Simulation summary

r²SCAN+rVV10 run on dried non-crystalline SiO2 with strained, surface-exposed Si and free OH at an areal density of 1.4 nm⁻², surface Si atom (bonded to 4 O, and to S of the adsorbate; 1.5 Å below the adsorbate-free surface's top heavy atom) beside intact adsorbed HexSH, areal coverage of 0.69 per square nanometer (remark: one small patch, and a learned potential made the glass; the surface is metastable, as it has a lower form) finished: shortest Si–O bond = 1.69 Å, maximum bond distance r_max(Si–O) = 1.73 Å, substrate–adsorbate bond distance d(Si–S) = 2.34 Å